Simulation summary

Q: What does SG4 give for orthorhombic molybdenum diphosphide (Cmc2_1) (+1.6% biaxial strain in (001), no Poisson relaxation)?
A: The density of states within about 0.2 eV of the Fermi level is 0.178 states/eV per atom, the energy relative to the unstrained cell is 10.43 meV/atom and the mean in-plane stress, positive in tension is 7.275 GPa.

Task: estimate the DFT-HSE06 result for tetragonal Pd6NiBi (P4/mmm) (ε = +2% along [001], all other strain components zero).
Answer: net magnetic moment 0.29 μB per atom

Task: estimate the DFT-PBEsol result for SrMn3O4 (P4/mmm).
Answer: formation energy -1.69 eV per atom

Q: What does r2SCAN+rVV10 give for monoclinic Ge2CdO2I2 (C2/m)?
A: The density is 5.586 g/cm³, the mean distance to the nearest neighbour is 2.247 Å, the lattice constant a is 12.43 Å, the lattice constant b is 3.829 Å, the lattice constant c is 8.095 Å and the β of the conventional cell is 123.0 °.

Q: What does DFT-PBEsol give for Ni6PtPd (Cm)?
A: The net magnetic moment is 0.60 μB per atom.

Task: estimate the r2SCAN+D3(BJ) result for Ag2Zn2AlGaSe6 (P1) (-4.5% uniaxial strain along [010], other dimensions held).
Answer: mean electron effective mass 0.14 electron masses

Q: What does DFT-PBEsol give for Mn2Ni4SiGe (P4/mmm)?
A: The elastic constant C13 is 195.3 GPa, the elastic constant C33 is 211.5 GPa, the elastic constant C44 is 97.12 GPa, the largest spin moment on one atom is 3.237 μB, the Poisson's ratio (Hill average) is 0.409 and the longitudinal speed of sound in a polycrystal is 5.410 km/s.

Q: What does DFT-HSE06 give for orthorhombic V6MnCo (Cmmm) (external pressure of 2.5 GPa)?
A: The density of states within about 0.4 eV of the Fermi level is 0.631 states/eV per atom.

Q: What does DD-RSH-CAM give for K2PdS2 (Cmc21)?
A: The computed smallest direct gap is 3.537 eV.

Task: estimate the DFT-r2SCAN result for tetragonal Pt4CuZn3 (I4/mmm) (-1.5% equibiaxial strain in (110)).
Answer: volume 13.8 Å³ per atom

Q: What does DFT-r2SCAN give for hexagonal TiAgGa (P6_3/mmc) (+1.5% equibiaxial strain in (0001))?
A: The strain normal to the (0001) plane is -1.103 %.

Q: What does PBEsol+DMFT give for TaFe2B4 (Immm)?
A: The largest lasting moment of a d shell in the paramagnet is 0.712 μB, the largest instantaneous moment of a d shell is 1.824 μB and the mass enhancement of the quasiparticles is 2.016.

Task: estimate the DFT-r2SCAN result for trigonal V2Ru (P-3m1).
Answer: bulk modulus 254 GPa

Task: estimate the EV93 result for tetragonal C2HgN2 (I-42d).
Answer: mean electron effective mass 1.53 electron masses

Q: What does DFT-r2SCAN give for C16 Al2Cu (+2.4% equibiaxial strain in (100))?
A: The lattice constant c is 4.928 Å, the density is 4.398 g/cm³, the mean distance to the nearest neighbour is 2.531 Å, the shortest distance from Cu to its first shell of neighbours is 2.464 Å, the longest distance from Cu to its first shell of neighbours is 2.573 Å and the strain normal to the (100) plane is -2.051 %.
Experimentally, unstrained Al2Cu (θ, tetragonal, I4/mcm) has a density of 4.34 g/cm³. Experimentally, unstrained Al2Cu (Al2Cu type (tI12), I4/mcm) has a = 6.063, c = 4.872 Å.

Task: estimate the rev-vdW-DF2 result for rhombohedral Ga2TeS (R3m) (-1% strain applied along the [1-100] axis).
Answer: volume 26.1 Å³ per atom

Task: estimate the DFT-PBEsol result for trigonal Sc3As2Se (P-3m1) (ε = +1.5% along [11-20], all other strain components zero).
Answer: density of states within about 0.2 eV of the Fermi level 0.288 states/eV per atom, energy relative to the unstrained cell 2.082 meV/atom and uniaxial stress, positive in tension 2.402 GPa

Task: estimate the DFT-r2SCAN result for hexagonal YZnSn (P6_3/mmc).
Answer: density of states within about 0.2 eV of the Fermi level 0.437 states/eV per atom

Task: estimate the PET-OMat-S (machine-learned potential) result for cubic MgSiCo2 (Fm-3m).
Answer: bulk modulus 163 GPa

Task: estimate the DFT-PBEsol result for wolframite-type gallium tantalate (P2/c).
Answer: onset of strong absorption (10 per μm) 4.093 eV, reflectance at 589 nm 17.08 %, refractive index at 589 nm 2.409, extinction coefficient at 589 nm 0.000, refractive index at 193 nm 2.022 and extinction coefficient at 193 nm 1.359

Task: estimate the DFT-PBEsol result for rhombohedral Zr3WSe6 (R-3).
Answer: density of states within about 0.2 eV of the Fermi level 0.613 states/eV per atom

Q: What does vdW-DF-cx give for cubic AuSnSb (F-43m)?
A: The Poisson's ratio (Hill average) is 0.430, the longitudinal speed of sound in a polycrystal is 3.019 km/s, the transverse speed of sound in a polycrystal is 1.058 km/s and the elastic Debye temperature is 120.1 K.

Q: What does DFT-PBEsol give for monoclinic Mg2AgGaTe3Se (Cm) (Cm ordering, 50% unlike pairs)?
A: The computed band gap is 0.60 eV.

Q: What does CHGNet 0.3.0 (machine-learned potential) give for K2NiF4-type calcium orthogermanate (I4/mmm) (+1.5% equibiaxial strain in (100))?
A: The energy relative to the unstrained cell is 4.253 meV/atom and the mean in-plane stress, positive in tension is 3.702 GPa.

Q: What does PET-OMat-S (machine-learned potential) give for trigonal Zn4Hg2S5Se (P3m1)?
A: The shear modulus (Hill average) is 22.44 GPa, the Young's modulus (Hill average) is 59.66 GPa, the elastic constant C11 is 86.00 GPa, the elastic constant C12 is 42.81 GPa, the elastic constant C13 is 37.81 GPa and the elastic constant C33 is 119.6 GPa.

Task: estimate the HSE06+BSE result for triclinic SbPbF7 (P-1) (external pressure of 4 GPa).
Answer: refractive index at 589 nm with excitons 1.818

Task: estimate the GW (G₀W₀@HSE06) result for rhombohedral BiAlO3.
Answer: computed smallest direct gap 4.452 eV

Q: What does DFT-PBEsol give for orthorhombic HfCo5 (Cmmm)?
A: The formation energy is -0.13 eV per atom.

Q: What does BEEF-vdW give for tetragonal SmCo2P2 (I4/mmm) (-1.6% strain applied along the [001] axis)?
A: The net magnetic moment is 1.42 μB per atom.

Q: What does GFN1-xTB (tight binding) give for rhombohedral AlB4NP4 (R3m) (external pressure of 20 GPa)?
A: The density of states within about 0.2 eV of the Fermi level is 0.326 states/eV per atom.

Task: estimate the WC result for rhombohedral TcAgF6 (R-3).
Answer: volume 14.5 Å³ per atom

Task: estimate the DFT-PBEsol result for tetragonal Rb2Al2PbSn (P4mm).
Answer: refractive index at 589 nm 2.981, refractive index at 193 nm 0.309 and extinction coefficient at 193 nm 1.430